[r2SCAN] CmB2C2 (P4/mbm): largest site-resolved magnetic moment = 6.62 μB, saturation magnetisation μ_0M_s = 0.00 T, abs(P(EF)) = 0.0 %, energy of the lowest non-ferromagnetic order relative to the ferromagnetic state = -25 meV per magnetic atom